Simulation summary

surface-fluorinated monoclinic HfO2(-111) (F coverage: 18.3 atoms/nm²), reaction Hf(acac)2* + 2 F* → Hf vacancy + HfF2(acac)2(g) at a top Hf atom (originally bonded to 6 F; already out on the surface, 6.3 Å from its lattice site), rebuilt surface structure, A_cell = 1.31 nm² / r2SCAN+rVV10 (remark: not checked against measurements; the surface has many rebuilt forms, and lower ones may exist; the surface is metastable, as it has a lower form) / desorption energy of the etch product 3.85 eV
GaF3(01-12) plus one GaF3 unit, reaction Ga(NH3)2* + 3 F* → GaF3(NH3)2(g) at the added Ga atom (originally bonded to 6 F), simulation cell with a 2.01 nm² cross-section parallel to the surface / ωB97M-V//r2SCAN+rVV10 (remark: not checked against measurements; a state may be metastable) / desorption energy of the etch product 3.63 eV